Simulation summary

r2SCAN gives an In5Al7S18(10-1) slab (P1) a γ_surf of 0.49 J m-2.

r2SCAN predicts that a Nd2CuGa3(0001) slab (P6/mmm) has a γ_surf of 1.26 J m-2.

r2SCAN predicts that a NdMg2SbO6(01-15) slab (R-3) has a γ_surf of 1.38 J m-2.

r2SCAN predicts that a Rb2MgZn2Si2H10(10-1) slab (C2/c) has a γ_surf of 0.24 J m-2.

r2SCAN gives the (102) surface of Zn4PSeSCl (I-4) a γ_surf of 0.50 J m-2.

r2SCAN+rVV10 gives a Cs2NH2(100) slab (C2) (remark: perhaps lowered by a distortion) a γ_surf of 0.09 J m-2.

r2SCAN+rVV10 predicts that a Li3BiZn2O6(010) slab (Fddd) has a γ_surf of 1.03 J m-2.

r2SCAN+rVV10 gives the (110) surface of Al2S3 (I41/amd) a γ_surf of 0.53 J m-2.

r2SCAN gives the (0001) surface of TiInB (P-3m1) a γ_surf of 0.26 J m-2.

r2SCAN+rVV10 predicts that a ZnIn2SnN4(110) slab (I-4) has a γ_surf of 1.88 J m-2.

r2SCAN+D4 predicts that a LiAgZn2Si2O6(OH)2(001) slab (P1) has a γ_surf of 0.46 J m-2.

r2SCAN gives a Sr29La2O32(22-1) slab (C2/m) a γ_surf of 0.78 J m-2.

r2SCAN predicts that a MgZnSeS(10-10) slab (P3m1) has a γ_surf of 0.51 J m-2.

r2SCAN gives a MoPt2(013) slab (Immm) a γ_surf of 2.42 J m-2.

r2SCAN gives a GdBi15O16(SO3)8(01-2) slab (P1) a γ_surf of 0.49 J m-2.

r2SCAN gives the (101) surface of TiZn16Sn7Si8As32 (P-4) a γ_surf of 0.73 J m-2.

r2SCAN gives a ZnPdO2(100) slab (P4_2/mmc) a γ_surf of 1.33 J m-2.

r2SCAN+U gives a Ni4MnGe3O12(0001) slab (R-3) a γ_surf of 1.05 J m-2.

r2SCAN gives the (10-11) surface of Ba2Pd3Ag8Cd6 (R-3m) a γ_surf of 0.72 J m-2.

r2SCAN gives a NaY2CuSe4(010) slab (Cmcm) a γ_surf of 0.46 J m-2.

r2SCAN gives a W24N47Br(112) slab (P1) (remark: perhaps lowered by a distortion) a γ_surf of 1.29 J m-2.

r2SCAN predicts that the (211) surface of PtHg2 (P4/mmm) has a γ_surf of 0.74 J m-2.

r2SCAN predicts that a TaNbCu2Al2(101) slab (Amm2) has a γ_surf of 2.43 J m-2.

r2SCAN+rVV10 predicts that the (102) surface of MgGa2SiN4 (I-42m) has a γ_surf of 2.40 J m-2.